Simulation summary

## orthorhombic GaIn$_{2}$P$_{2}$Sb (Imm2)
vdW-DF-C09 results
harmonic mean of the directional hole effective masses: 0.062 m_e

## CsK2Au3C6 (C2/m)
DFT (PBEsol) results
remark: doubtful: it relaxed to a cell whose proportions differ from the given one's by over 8%
harmonic mean of the directional hole effective masses: 0.700 m_e
ΔH$_{mix}$ relative to CsAuC$_{2}$ (P4/mmm) and KAuC$_{2}$ (P4/mmm): 11.84 meV per atom

## HfZrSiGeO8 (I-4m2)
mBJ results
harmonic mean of the directional hole effective masses: 3.342 m_e

## orthorhombic Sr$_{3}$GeO (Imma)
r2SCAN meta-GGA results
harmonic mean of the directional hole effective masses: 0.131 m_e